Simulation summary

Calculations on a C atom (in C2H6Al; bonded to 3 H and Al; one of 2 alike) of the adsorbed product of the step O-H* + AlMe3 → O-AlMe2* + CH4 on amorphous Ta2O5 surface at a coverage of 4.7 OH per nm² (adsorbed at an areal density of 0.79/nm²) with HSE06 ΔSCF on r²SCAN+rVV10 geometries (remark: its lab check passed, but had no case like this; one small patch, and a learned potential made the glass; the surface is metastable, as it has a lower form; the product may have lower forms) yield a core-level C 1s binding energy (from the vacuum level of the adsorbate-free surface, calibrated to one measured line) of 287.45 eV. With PBEsol ΔSCF on r²SCAN+rVV10 geometries, we obtain for a C atom (in C3H7Cl2Si; bonded to 2 H, C and Si) of the adsorbed product of the step N-H* + Si(nPr)Cl3 → N-Si(nPr)Cl2* + HCl on β-Si3N4(0001) termination carrying 6.0 NH2 + 6.0 NH per nm² (adsorbed at an areal density of 0.67/nm²) (remark: its lab check passed, but had no case like this; the product may have lower forms) a core-level C 1s binding energy (from the vacuum level of the adsorbate-free surface, calibrated to one measured line) of 288.75 eV. Calculations on a C atom (bonded to 3 H and Al, and to Ru of the surface; one of 2 alike) of intact adsorbed AlMe2(OiPr) on uncovered (0001) face of ruthenium (adsorbed at an areal density of 0.99/nm²) with r²SCAN ΔSCF on r²SCAN+rVV10 geometries (remark: its lab check passed, but had no case like this; at best metastable, as a reacted form is lower) yield a core-level C 1s binding energy (from the Fermi level, calibrated to one measured line) of 283.46 eV. Calculations on a C atom (bonded to H, N and C, and to Mo of the surface; one of 2 alike) of intact adsorbed pyrrole on bare Mo(110) (coverage 0.89 per nm²) with PBEsol ΔSCF on r²SCAN+rVV10 geometries (remark: its lab check passed, but had no case like this) yield a core-level C 1s binding energy (from the Fermi level, calibrated to one measured line) of 284.90 eV. Calculations on a C atom (bonded to H, N and C; one of 2 alike) of intact adsorbed pyridine on bare Cu(111) (coverage 1.14 per nm²) with RPBE ΔSCF on r²SCAN+rVV10 geometries (remark: its lab check passed, but had no case like this) yield a core-level C 1s binding energy (from the Fermi level, calibrated to one measured line) of 285.21 eV. Calculations on a C atom (bonded to 3 H and C; one of 4 alike) of gaseous tetraethoxygermane (Ge(OEt)4) (isolated molecule) with HSE06 ΔSCF on r²SCAN+rVV10 geometries yield a core-level C 1s binding energy (from the vacuum level, calibrated to one measured line) of 290.46 eV and a core-level C 1s binding-energy shift (relative to C bonded to 4 H in gaseous CH4) of -0.38 eV. Calculations on a C atom (in C4H12NSi; bonded to 3 H and N; one of 2 alike) of reacted SiMe3(NMe2) (split into C4H12NSi (on Ga and N) and CH3 (on Ga)) on clean GaN(10-10) surface (adsorbed at an areal density of 1.01/nm²) with PBEsol ΔSCF on r²SCAN+rVV10 geometries (remark: its lab check passed, but had no case like this; other products may be lower) yield a core-level C 1s binding energy (from the vacuum level of the adsorbate-free surface, calibrated to one measured line) of 291.20 eV. With PBEsol ΔSCF on r²SCAN+rVV10 geometries, we obtain for a C atom (bonded to O and Mo, and to Ti of the surface) of intact adsorbed Mo(CO)6 on clean TiN(100) surface (adsorbed at an areal density of 0.86/nm²) (remark: its lab check passed, but had no case like this) a core-level C 1s binding energy (from the Fermi level, calibrated to one measured line) of 284.79 eV. With r²SCAN ΔSCF on r²SCAN+rVV10 geometries, we obtain for a C atom (in C4H10In; bonded to 3 H and C; one of 2 alike) of reacted InEt3 (split into C4H10In (on O) and C2H5 (on In)) on bare amorphous InGaZnO4 (coverage 0.86 per nm²) (remark: its lab check passed, but had no case like this; one small patch, and a learned potential made the glass; other products may be lower) a core-level C 1s binding energy (from the vacuum level of the adsorbate-free surface, calibrated to one measured line) of 290.60 eV. Calculations on a C atom (in C14H17Ru; bonded to 3 C and Ru; one of 2 alike) of reacted Ru(EtCp)2 (split into C14H17Ru (on Al and Ru) and H (on Ru)) on clean RuAl(110) surface (adsorbed at an areal density of 1.00/nm²) with r²SCAN ΔSCF on r²SCAN+rVV10 geometries (remark: its lab check passed, but had no case like this; other products may be lower) yield a core-level C 1s binding energy (from the Fermi level, calibrated to one measured line) of 284.65 eV. With PBEsol ΔSCF on r²SCAN+rVV10 geometries, we obtain for a C atom (bonded to 3 H and C) of gaseous trimethoxy(propyl)silane (Si(nPr)(OMe)3) (free molecule) a core-level C 1s binding energy (from the vacuum level, calibrated to one measured line) of 290.46 eV and a core-level C 1s binding-energy shift (relative to C bonded to 4 H in gaseous CH4) of -0.38 eV. With PBEsol ΔSCF on r²SCAN+rVV10 geometries, we obtain for a C atom (in C2H6N; bonded to 3 H and N; one of 2 alike) of reacted Ta(NMe2)5 (split into C8H24N4Ta (on W) and C2H6N (on W)) on uncovered (110) face of tungsten (adsorbed at an areal density of 0.88/nm²) (remark: its lab check passed, but had no case like this; other products may be lower) a core-level C 1s binding energy (from the Fermi level, calibrated to one measured line) of 285.59 eV. Calculations on a C atom (in C4H9S; bonded to 2 H, C and S) of reacted BuSH (split into C4H9S (on Rh) and H (on Rh)) on uncovered (111) face of rhodium (adsorbed at an areal density of 1.01/nm²) with PBEsol ΔSCF on r²SCAN+rVV10 geometries (remark: its lab check passed, but had no case like this; other products may be lower) yield a core-level C 1s binding energy (from the Fermi level, calibrated to one measured line) of 284.84 eV. Calculations on a C atom (bonded to 2 F and C, and to Si of the surface; one of 2 alike) of intact adsorbed hexafluorobutadiene on bare NiSi(010), in the setting Pnma, whose b is the shortest axis (coverage 0.89 per nm²) with PBEsol ΔSCF on r²SCAN+rVV10 geometries (remark: its lab check passed, but had no case like this; the thin slab distorts; the surface is metastable, as it has a lower form; at best metastable, as a reacted form is lower) yield a core-level C 1s binding energy (from the Fermi level, calibrated to one measured line) of 288.27 eV. Calculations on a C atom (bonded to 3 H and C; C-C 1.52 Å; one of 6 alike) of gaseous (tert-butylimido)tris(diethylamido)tantalum (Ta(NtBu)(NEt2)3) (free molecule) with HSE06 ΔSCF on r²SCAN+rVV10 geometries (remark: its lab check passed, but lacked some of these elements) yield a core-level C 1s binding energy (from the vacuum level, calibrated to one measured line) of 290.02 eV and a core-level C 1s binding-energy shift (relative to C bonded to 4 H in gaseous CH4) of -0.82 eV. Calculations on a C atom (in C4H12NOSi; bonded to 3 H and Si) of the adsorbed product of the step O-SiMe2(NMe2)* + N2O → O-SiMe(NMe2)(OMe)* + N2 (earlier: SiMe2(NMe2)2 binds at O-H and loses NMe2 as HNMe2) on (101)-oriented α-cristobalite SiO2 with a single-silanol surface concentration of 4.9 × 10¹⁴ cm⁻² (adsorbed at an areal density of 0.61/nm²) with r²SCAN ΔSCF on r²SCAN+rVV10 geometries (remark: its lab check passed, but had no case like this; the product may have lower forms) yield a core-level C 1s binding energy (from the vacuum level of the adsorbate-free surface, calibrated to one measured line) of 290.39 eV.